Simulation summary

Formula	Symmetry	Case	Method	Remark	Heat of formation [eV per atom]
Cd1 Mg2 O4 Zn1	#156	P3m1 chemical order, 10% hetero-pairs	DFT-PBEsol	doubtful: it includes the strain energy of another functional's geometry	-1.9
Au2 Ir1 Pt1	#187	-	DFT-PBE	-	0.3